{"formula": "Rh14Sr5B10", "sg": "Fmmm", "xc": "r2SCAN", "DOS at EF [per eV per atom]": 0.18}
{"formula": "Al4RhLa", "sg": "Pmma", "xc": "r2SCAN", "DOS at EF [per eV per atom]": 0.22}
{"formula": "Ti4ZnC2Bi", "sg": "P-6m2", "xc": "r2SCAN", "DOS at EF [per eV per atom]": 0.54}
{"formula": "HfTi3As4", "sg": "P3m1", "xc": "r2SCAN", "DOS at EF [per eV per atom]": 0.43}